Compound	Space group	Case	Theory	Interatomic distance of the Ge-Ge neighbours stretched most by the load at 0% strain in shear [Å]	Interatomic distance of the Ge-Ge neighbours stretched most by the load at 1.4% strain in shear [Å]	Interatomic distance of the Ge-Ge neighbours stretched most by the load at 3.5% strain in shear [Å]	Interatomic distance of the Ge-Ge neighbours stretched most by the load at 7% strain in shear [Å]	Interatomic distance of the Ge-Ge neighbours stretched most by the load at 10.5% strain in shear [Å]	Interatomic distance of the Ge-Ge neighbours stretched most by the load at 14% strain in shear [Å]
Ge	#227	ordered substitutional alloy with Si occupying 1/16 of the Ge sites, Ge$_{15}$Si (F$\bar{4}$3m), uncharged cell, pure shear stress on (111) along [11$\bar{2}$], other stresses zero	r2SCAN meta-GGA	2.462	2.466	2.472	2.482	2.492	2.503